DFT results

DFT (r2SCAN) run on V2Si2O9 [Pmn2_1, no. 31] finished: ρ = 2.15 g/cm³, cohesive energy (E_coh) = 6.08 eV/atom
r2SCAN+rVV10 run on Pd3LaB [Pm-3m, no. 221] finished: ρ = 9.31 g/cm³, energy above the convex hull of competing phases = 177 meV/atom, cohesive energy (E_coh) = 5.33 eV/atom, DOS(E_F) = 0.80 per eV per atom
DFT (r2SCAN) run on HoCuP2 [P4/nmm] finished: ρ = 7.27 g/cm³, energy above the convex hull of competing phases = 26 meV/atom, DOS(E_F) = 0.21 per eV per atom
DFT-PBE run on CsLi2Pt6 [P-62m] finished: ρ = 10.97 g/cm³, energy above the convex hull of competing phases = 33 meV/atom, cohesive energy (E_coh) = 4.47 eV/atom, DOS(E_F) = 0.65 per eV per atom
DFT-PBE run on Cu2KS2 [I4/mmm, no. 139] finished: ρ = 3.88 g/cm³, energy above the convex hull of competing phases = -12 meV/atom, cohesive energy (E_coh) = 3.38 eV/atom, DOS(E_F) = 0.63 per eV per atom
r2SCAN+rVV10 run on Pt3NaB [Pm-3m, no. 221] finished: ρ = 14.13 g/cm³, energy above the convex hull of competing phases = 174 meV/atom, cohesive energy (E_coh) = 5.45 eV/atom, DOS(E_F) = 0.06 per eV per atom
DFT (r2SCAN) run on Pd2YSr [Pmmn, no. 59] finished: ρ = 6.48 g/cm³, energy above the convex hull of competing phases = 14 meV/atom, cohesive energy (E_coh) = 4.28 eV/atom, DOS(E_F) = 0.51 per eV per atom
DFT (r2SCAN) run on FeB-type CuGd finished: ρ = 8.30 g/cm³, energy above the convex hull of competing phases = -27 meV/atom, cohesive energy (E_coh) = 4.14 eV/atom, DOS(E_F) = 0.78 per eV per atom
DFT (r2SCAN) run on inverse perovskite SrLiF3 finished: ρ = 4.53 g/cm³, cohesive energy (E_coh) = 4.97 eV/atom
r2SCAN+rVV10 run on Sr2SnF6 [Cmcm] finished: ρ = 4.43 g/cm³, energy above the convex hull of competing phases = 31 meV/atom, cohesive energy (E_coh) = 5.05 eV/atom
DFT-PBE run on Rh3YC [Pm-3m, no. 221] finished: ρ = 9.37 g/cm³, energy above the convex hull of competing phases = -52 meV/atom, cohesive energy (E_coh) = 6.35 eV/atom, DOS(E_F) = 0.10 per eV per atom
DFT-PBEsol run on MgAs2O6 [C2/c, no. 15] finished: ρ = 3.86 g/cm³
hybrid DFT (HSE06) run on Zn25CdOS25 [R3, no. 146] finished: ρ = 4.14 g/cm³
DFT (r2SCAN) run on CeLi2P2 [P-3m1, no. 164] finished: ρ = 3.61 g/cm³, energy above the convex hull of competing phases = 10 meV/atom, cohesive energy (E_coh) = 3.93 eV/atom [expt.: density = 3.41 g/cm³ (anti-Ce2O2S (La2O3) type)]
DFT-PBE run on BaMgSi [P4/nmm] finished: ρ = 3.70 g/cm³, cohesive energy (E_coh) = 3.05 eV/atom, DOS(E_F) = 0.10 per eV per atom [expt.: density = 3.76 g/cm³ (anti-PbFCl type, from cell volume, X-ray)]
DFT (r2SCAN) run on In8PtO8 [Fm-3m, no. 225] finished: ρ = 7.64 g/cm³, energy above the convex hull of competing phases = -12 meV/atom, cohesive energy (E_coh) = 4.37 eV/atom